Calculated properties

Formula  Case  Functional  Remark  log10(k_f/s⁻¹) at 200 °C  log10(k_f/s⁻¹) at 300 °C  log10(k_f/s⁻¹) at 400 °C
CH3CH(CH3)OH* dissociation to CH3C(CH3)OH* and H* on the Rh(111) surface at a Cp precoverage of 1.9 nm⁻²  1.57 nm² cell  harmonic transition-state theory on r2SCAN+rVV10//rev-vdW-DF2  the same calculation in rev-vdW-DF2 missed its lab check on clean surfaces' barriers; the slab's lower magnetic state isn't used; may be too fast, as any rise to the separated fragments isn't counted  6.2  7.4  8.3